Simulation summary

crystal & space group & theory & remark & total magnetic moment per atom [μB per atom] \\
\hline
Mg2MnPd5 & Pbam & DFT (r2SCAN) & - & 0.00 \\
monoclinic Al$_{2}$Ga$_{4}$O$_{9}$ & C2/m & DFT (r2SCAN) & - & 0.00 \\
rhombohedral InPbTe$_{2}$ & R$\bar{3}$m & r²SCAN+rVV10 & - & 0.00 \\
lanthanum zirconate pyrochlore & - & DFT (r2SCAN) & - & 0.00 \\
monoclinic CuPt$_{3}$Tb$_{4}$ & Pm & DFT (r2SCAN) & 4f moments left out & 0.00 \\
ZrNiIr & Imma & DFT (r2SCAN) & - & 0.00 \\
PbNb2O6 & C2/m & DFT (r2SCAN) & - & 0.00 \\
orthorhombic AlGaMgO$_{4}$ & Imma & DFT (r2SCAN) & - & 0.00 \\
Sr4Ca11TiO16 & I4/mmm & r²SCAN0 & the magnetic order is undecided & 0.00 \\
Bi3SbO7 & P-1 & DFT (r2SCAN) & - & 0.00 \\
monoclinic SiPN$_{3}$ & Cc & DFT (r2SCAN) & - & 0.00 \\
LiCu2Sn & P63/mmc & DFT-PBEsol & - & 0.00 \\
monoclinic Pt$_{8}$AgNa$_{15}$H$_{16}$F$_{64}$ & C2 & DFT (r2SCAN) & - & 0.00 \\
tetragonal Ni$_{4}$NbZr$_{4}$P$_{4}$ & I4/m & DFT (r2SCAN) & - & 0.00 \\
tetragonal NbO$_{5}$As & P4/nmm & DFT (r2SCAN) & - & 0.00 \\
trigonal Pb$_{2}$K$_{2}$Ge$_{2}$O$_{7}$ & P$\bar{3}$ & hybrid DFT (HSE06) & - & 0.00 \\
orthorhombic Sr$_{2}$Si$_{5}$N$_{8}$ & Pmn2$_{1}$ & hybrid DFT (HSE06) & - & 0.00 \\
monoclinic MoCoSeO$_{6}$ & P2$_{1}$ & r²SCAN+U+rVV10 & - & 0.00 \\
cubic Zn$_{7}$Mg$_{24}$BaS$_{32}$ & P$\bar{4}$3m & r²SCANh & - & 0.00 \\
Ca5In2As6 & Pbam & DFT (r2SCAN) & - & 0.00 \\
tetragonal IrSrGe$_{3}$ & I4mm & DFT (r2SCAN) & - & 0.00 \\
tetragonal AlW$_{2}$B$_{2}$ & P4/mbm & DFT (r2SCAN) & - & 0.00 \\
C11b niobium disilicide & I4/mmm & DFT (r2SCAN) & - & 0.00 \\
double perovskite MoMnBa$_{2}$O$_{6}$ & - & r²SCAN+U & - & 0.00 \\
rhombohedral La$_{6}$TeO$_{12}$ & R$\bar{3}$ & DFT (r2SCAN) & - & 0.00 \\
orthorhombic molybdenum(VI) oxide & - & r²SCAN+U & - & 0.00 \\
monoclinic Sc$_{2}$CsBr$_{6}$ & C2/m & r²SCAN+rVV10 & - & 0.00 \\
triclinic Zn$_{3}$CdMg$_{8}$Te$_{12}$ & P1 & r²SCAN+rVV10 & - & 0.00 \\
moncheite (platinum ditelluride) & - & r²SCAN+rVV10 & - & 0.00 \\
tetragonal Sc$_{6}$Y$_{2}$O & I4/mmm & DFT (r2SCAN) & the magnetic order is undecided & 0.00 \\
elpasolite InNaCs$_{2}$Br$_{6}$ & - & r²SCAN+rVV10 & - & 0.00 \\
triclinic BiCoO$_{5}$As & P$\bar{1}$ & r²SCAN+U & - & 0.00 \\